DFT results

Within DFT-r2SCAN, the (110) CsCuHfS3 surface [Cmcm] is found to have a surface energy of 0.50 J m⁻². the (110) Na2CaGeO4 surface [Pmn21] was studied in DFT-r2SCAN, where its surface energy equals 0.65 J m⁻². the (11-20) Al4RhF15 surface [R32] was studied in DFT-r2SCAN (remark: may be polar), where its surface energy equals 1.14 J m⁻². the (20-1) Cd23PtSe24 surface [Cm] was studied in DFT-r2SCAN (remark: perhaps lowered by a distortion), where its surface energy equals 0.40 J m⁻². Within DFT-r2SCAN, the (310) surface of ThSiS4 [I41/amd] is found to have a surface energy of 0.43 J m⁻². Within DFT-r2SCAN, the (310) CrNb4S4 surface [I4/m] is found to have a surface energy of 1.01 J m⁻². the (10-1) Sc2Zr3CoNi4Sn5 surface [C2] was studied in DFT-r2SCAN, where its surface energy equals 1.73 J m⁻². the (21-30) 2H delafossite AuAlO2 surface was studied in DFT-r2SCAN, where its surface energy equals 1.32 J m⁻². Within DFT-r2SCAN, the (211) LaNiGa surface [Pnma] (non-spin-polarized) (remark: perhaps lowered by a distortion) is found to have a surface energy of 1.02 J m⁻². The (111) surface of Fe3Co2B3 [I-42m] was studied in DFT-r2SCAN, where its surface energy equals 2.61 J m⁻². Within DFT-r2SCAN, the (111) Li2HgGaAlS5 surface [C2] is found to have a surface energy of 0.53 J m⁻². the (11-20) TiNbMoN3 surface [R3c] was studied in DFT-r2SCAN, where its surface energy equals 2.21 J m⁻². Within DFT-r2SCAN, the (110) surface of Cs2KYH6 [P4/mmm] is found to have a surface energy of 0.21 J m⁻². the (01-1) Zn23N16 surface [P1] was studied in DFT-r2SCAN, where its surface energy equals 1.01 J m⁻². The (001) face of P2O3 (diphosphorus trioxide) [P21] was studied in r²SCAN+rVV10, where its surface energy equals 0.07 J m⁻². the (110) ZrAu surface [P4/nmm] was studied in DFT-r2SCAN, where its surface energy equals 1.52 J m⁻². Within DFT-r2SCAN, the (0001) Ta3Nb4N8 surface [P-6m2] is found to have a surface energy of 1.04 J m⁻². Within DFT-r2SCAN, the (110) Zr5Ge4 surface [P41212] is found to have a surface energy of 1.65 J m⁻². the (011) CsNbTeO6 surface [Ima2] was studied in DFT-r2SCAN, where its surface energy equals 1.07 J m⁻². the (1-10) Bi12PdTa3O27F surface [P1] was studied in DFT-r2SCAN (remark: may be polar), where its surface energy equals 0.66 J m⁻². the (0001) Hf3Pt2CuInGe2 surface [P3m1] was studied in DFT-r2SCAN, where its surface energy equals 1.60 J m⁻². the (201) SrScHf2N4 surface [C2/m] was studied in DFT-r2SCAN, where its surface energy equals 1.21 J m⁻². the (11-20) RbScTeSe surface [R3m] was studied in r²SCAN+rVV10, where its surface energy equals 0.52 J m⁻². Within DFT-r2SCAN, the (001) surface of TiCr2B4 [Immm] is found to have a surface energy of 2.61 J m⁻². the (013) TiFeCo surface [Imma] was studied in DFT-r2SCAN, where its surface energy equals 2.51 J m⁻². the (311) CaY2O4 surface [Fd-3m] was studied in DFT-r2SCAN, where its surface energy equals 1.37 J m⁻². Within DFT-r2SCAN, the (0001) KMgBi surface [P63/mmc] is found to have a surface energy of 0.30 J m⁻². Within DFT-r2SCAN, the (111) CeZr6Sn16TcO48 surface [C2/m] is found to have a surface energy of 1.18 J m⁻². Within DFT-r2SCAN, the (20-21) gamma-molybdenum monocarbide surface [P-6m2] is found to have a surface energy of 3.42 J m⁻². the (11-20) Sr9Lu3ScGa2O18 surface [P-3c1] was studied in DFT-r2SCAN, where its surface energy equals 0.98 J m⁻². The (210) surface of RhAs [Pnma] was studied in DFT-r2SCAN, where its surface energy equals 0.90 J m⁻². the (311) Zr2Ir6B surface [Fm-3m] was studied in DFT-r2SCAN, where its surface energy equals 2.97 J m⁻².